Computed values

When monoclinic β-Ga₂O₃ (C2/m) with 8.33% of the Ga atoms replaced by Ta (3.2×10²¹ cm⁻³) (periodic array of neutral dopants, site beside 6 O, at the undoped r2SCAN lattice, no spin-orbit coupling) is calculated with r²SCAN (remark: not checked against measurements; dopant states pin the Fermi level, so the carrier count is an estimate), the mean energy of the third-lowest majority-spin Ta d level in the conduction band (above the valence band edge) is 5.13 eV, the bottom of the third-lowest majority-spin Ta d level in the conduction band (above the valence band edge) is 5.08 eV, the top of the third-lowest majority-spin Ta d level in the conduction band (above the valence band edge) is 5.31 eV, the filling of the third-lowest majority-spin Ta d level in the conduction band is 0.0 % and the share on Ta of the third-lowest majority-spin Ta d level in the conduction band is 72 %.